Simulation summary

Ta(NtBu)(NEt2)3 adsorbed on Si(111), with one H on each top Si atom, not dissociated, surface concentration 0.65E14 cm-2
functional: rev-vdW-DF2//r²SCAN+rVV10
remark: not checked against measurements
E_ads (negative for stable adsorption): -0.75 eV

PH3 adsorbed on α-quartz SiO2(0001) with 9.7 geminal silanols per nm², coverage 0.70 per nm², intact
functional: rev-vdW-DF2//r²SCAN+rVV10
remark: the same calculation in r2SCAN+rVV10 missed its lab check
E_ads (negative for stable adsorption): -0.20 eV

H-precovered Ru(0001) (11.8 H per nm²) with adsorbed RuO₄, surface cell area 1.02 nm²
functional: RPBE//rev-vdW-DF2
remark: the same calculation in rev-vdW-DF2 missed its lab check on clean surfaces; it may split as it lands
adsorption energy (negative values indicate binding): -1.66 eV

AlF₃ adsorbed on the hydroxylated (0001) surface of α-Al₂O₃, with 15.3 bridging OH groups per nm², not dissociated, surface concentration 0.73E14 cm-2
functional: RPBE-D3//r²SCAN+rVV10
remark: not checked against measurements; counts from the monomer, though the vapour can be largely dimers
E_ads (negative for stable adsorption): -2.48 eV